DFT results

orthorhombic YTeO$_6$N (Cmce, orthorhombic) by r2SCAN+rVV10 -> energy of formation -1.7 eV/atom
Mg2(SO3)(SO4) (P-1) by r²SCAN -> energy of formation -2.0 eV/atom
monoclinic ThCu$_2$Na$_2$Se$_4$ (C2/m, monoclinic) by r²SCAN -> energy of formation -1.2 eV/atom
tetragonal Mo$_4$Nb$_3$ (I4/mmm, tetragonal) by r²SCAN -> energy of formation -0.1 eV/atom
triclinic C$_{16}$H$_9$NO$_2$S (P-1, triclinic) by r2SCAN+rVV10 -> energy of formation -0.1 eV/atom
CrRu2 (C2/m) by r²SCAN -> energy of formation 0.1 eV/atom
PaTc$_{2}$Ga (P4/mmm, #123) by r²SCAN -> energy of formation -0.4 eV/atom
monoclinic C$_{12}$H$_{20}$O$_5$ (C2, monoclinic) by r2SCAN+rVV10 -> energy of formation -0.4 eV/atom
monoclinic VSnF$_2$ (C2/m, monoclinic) by r2SCAN+U+rVV10 -> energy of formation -2.0 eV/atom
orthorhombic Pd$_3$SrSi (Imma, orthorhombic) by r²SCAN -> energy of formation -0.7 eV/atom
Cs4La3USe8 (R-3m) by r2SCAN+rVV10 -> energy of formation -2.0 eV/atom
monoclinic Zr$_2$NiTe$_4$ (Cm, monoclinic) by r2SCAN+rVV10 -> energy of formation -0.9 eV/atom
tetragonal AuNi$_2$Sc$_5$ (I4/mcm, tetragonal) by r²SCAN -> energy of formation -0.5 eV/atom
monoclinic Ni$_3$FeMo$_6$N$_2$ (P2$_1$, monoclinic) by r²SCAN -> energy of formation -0.2 eV/atom
LuO(NO3) (Aem2) by r2SCAN+rVV10 -> energy of formation -1.8 eV/atom
orthorhombic PuMnO$_4$ (Cmmm, orthorhombic) by r2SCAN+U -> energy of formation -2.6 eV/atom
monoclinic ZnGe$_{14}$Si$_{17}$ (Pm, monoclinic) by r²SCAN -> energy of formation 0.1 eV/atom
orthorhombic RuBr$_3$Cl (Cmcm, orthorhombic) by r2SCAN+rVV10 -> energy of formation -0.5 eV/atom
orthorhombic ordered K$_{0.5}$Li$_{0.5}$InO$_2$ (Cmcm, orthorhombic) by r²SCAN -> energy of formation -1.8 eV/atom
monoclinic TlK$_3$S$_3$ (C2/m, monoclinic) by r2SCAN+rVV10 -> energy of formation -1.1 eV/atom
hexagonal PbS (P6$_3$/mmc, hexagonal) by r2SCAN+rVV10 -> energy of formation -0.5 eV/atom; vs observed: PbS (Fm-3m): formation enthalpy = -99 kJ/mol, or -0.513 eV/atom (298 K)
rhombohedral Ti$_4$NpS$_8$ (R-3m, rhombohedral) by r²SCAN -> energy of formation -1.7 eV/atom
Y4AsTeSe2 (P2/m) by r2SCAN+rVV10 -> energy of formation -1.9 eV/atom
monoclinic Bi$_4$AuPd (P2$_1$/c, monoclinic) by r2SCAN+rVV10 -> energy of formation -0.1 eV/atom